First-principles data

gas-phase ion-pair formation e⁻ + SnH(NMe2)2 → Sn(NMe2)2⁺ + H⁻ + e⁻
functional: r2SCAN-D4//ωB97X-D3(BJ)
remark: not checked against measurements
reaction threshold energy from thermochemistry at 0 K: 7.52 eV

Si/Ti co-substituted HfO2 (monoclinic, P21/c) with cation fractions of 3.12% and 3.12%, respectively, zero stress, one Hf30SiTiO64 special quasirandom structure (SQS)
functional: r2SCAN+rVV10
monoclinic angle β: 99.2 °
V/N_cation: 34.02 Å³

tetragonal Ru2Al3 (space group I4/mmm, #139)
functional: rev-vdW-DF2
enthalpy of formation at 298 K (harmonic approximation): -0.667 eV atom⁻¹

rutile SnO2 (space group P42/mnm), P on Sn's site
functional: HSE06 + a hydrogenic model with r2SCAN's band mass
remark: the host's gap may be too narrow; this method missed its lab check
donor level (0/+) above E_v: 2.84 eV
donor level (0/+) below E_c: 0.03 eV

bare C54-TiSi2(001), surface Ti atom (bonded to 6 Si, and to F and N of the adsorbate; 0.1 Å above the adsorbate-free surface's top heavy atom) beside reacted NF3 (split into N (on Si and Ti), F (on Si) and 2 × F (on Ti)), coverage 0.64 per nm²
functional: r2SCAN on r2SCAN+rVV10 geometries
remark: the thin slab distorts; the surface is metastable, as it has a lower form; other products may be lower
ground-state QTAIM charge of Ti: 1.57 e
Bader charge on Ti in the core-hole state, including the charge of the hole: 1.17 e

gaseous OsH(O)3(BH2O)
functional: ωB97X-D3(BJ)
μ_tot: 1.30 D

Si, antimony on a lattice site next to nitrogen at an interstitial site, charge +1, spin 1/2, about Cs symmetry, nucleus: Si with 1 N at 1.73 Å and 2 Si at 2.29 Å, with the most spin
functional: DD-PBE0 on HSE06 geometries
remark: sensitive to the k-mesh
∫(ρ↑ − ρ↓) dV over the atom's Voronoi cell: 0.372 electrons

gas-phase dissociative electron attachment e⁻ + Hnacnac → CH3NHC(CH2)CHC(CH3)NCH3 + H⁻, parent molecule: N,N'-dimethyl-2,4-pentanediimine (enamine)
functional: B2GP-PLYP-D3(BJ)//ωB97X-D3(BJ)
remark: not checked against measurements; spin-contaminated
reaction threshold energy from thermochemistry at 0 K: 3.24 eV

unmodified TiN (100) surface, ordered monolayer of the phosphonic acid C11H25O3P (R-PO(OH)2 → RPO3H* + ½ H2, R = undecyl), molecular coverage 4.48 nm⁻², 2 per periodic cell
functional: rev-vdW-DF2
remark: this kind of calculation missed its lab check; such changes were mostly too negative
work function shift ΔΦ on coating: 0.37 eV

CO on N-precovered Rh(111) (6.0 N/nm²), supercell area of 1.01 nm²
functional: r2SCAN+rVV10//rev-vdW-DF2
remark: the same calculation in rev-vdW-DF2 missed its lab check on clean surfaces; the layer has a lower arrangement that the search missed; the slab's lower magnetic state isn't used
surface binding energy of the adsorbate, E_b (negative if bound): -2.04 eV
adsorption energy penalty vs. the clean surface (positive = weaker binding): 0.26 eV

W (110), bare, reaction CH3O3S* + H2 → MeSO3H + H* at a full inhibitor layer of methanesulfonic acid (bound by MeSO3H → CH3SO3* + ½ H2; 6.1 per nm²), cell footprint 1.48 nm², gas pressure set to 10 Pa
functional: transition-state theory on r2SCAN+rVV10
remark: this method missed its lab check on layers' densities and losses; a higher saddle may lie on the way; the loss may only thin the layer
log10 of the net rate per site in s⁻¹ at 150 °C, ignoring competing reactions: -9.5
log10 of the net rate per site in s⁻¹ at 250 °C, ignoring competing reactions: -7.1
log10 of the net rate per site in s⁻¹ at 350 °C, ignoring competing reactions: -5.4
log10 of the net rate per site in s⁻¹ at 450 °C, ignoring competing reactions: -4.2

reaction cyclo[C(CH2CH3)(SiCl3)CHCHCHCH]* → cyclo[C(CH2CH3)(SiCl2)CHCHCHCH]* + Cl* on Si-terminated NiSi2(111)
functional: RPBE//rev-vdW-DF2
remark: the reactant is unbound in this method, so this means little
intrinsic activation energy of the surface step, from the adsorbed reactant: 1.43 eV

the aqueous equilibrium [Ru(H2O)6]³⁺ + CH2N5⁻ ⇌ [Ru(CH3N5)(OH)(H2O)4]²⁺ + H2O, ligand, in any protonation state: 5-aminotetrazolate
functional: LC-ωPBE-D3(BJ)/SMD//B3LYP-D4 with no outer waters
remark: the same calculation in ωB97M-V/SMD missed its lab check; the method's mean absolute error on like measurements is 8.8 log units
log₁₀ K_bind (25 °C): 23.7

the reaction CCHCHCHCHC* → 2 CHCHC* on Ru(10-15)
functional: RPBE//rev-vdW-DF2
remark: not checked against measurements
reaction energy E_rxn, non-interacting separate adsorbates: -0.17 eV

monoclinic Ga2O3, oxygen-site nitrogen, charge state 0, total spin 1/2, O site with CN = 3 (avg. O–Ga 1.87 Å), point group ≈ Cs
functional: HSE
net unpaired spin on all gallium atoms combined: -0.01 electrons
net unpaired spin on all nitrogen atoms combined: 0.89 electrons
net unpaired spin on all oxygen atoms combined: 0.12 electrons

amorphous ternary oxide containing indium and zinc in a mole ratio of 1 to 1, O atom (bonded to 1 In and 3 Zn; 2.49 Å from the defect) at interstitial H (charge +1; as a hydroxyl; nearest metals Zn at 2.5 Å, In at 2.6 Å, In at 2.6 Å, Zn at 2.6 Å and Zn at 2.9 Å)
functional: r²SCAN
remark: such values missed their lab check; a learned potential made the glass; includes a lasting rearrangement of the glass
NQCC C_Q for ¹⁷O: -2.47 MHz
quadrupole asymmetry parameter η: 0.87